Al4SiO2N4 [R3m] by r²SCAN -> net magnetic moment 0.00 μB/atom